intermetallic Sc3FeIn (space group Pm-3m, No. 221) by PBEsol → ρ 4.719 g/cc, average nearest-neighbor distance 2.575 Å, a-axis length 4.755 Å, avg. NN distance at the Sc site (2 neighbors) 2.378 Å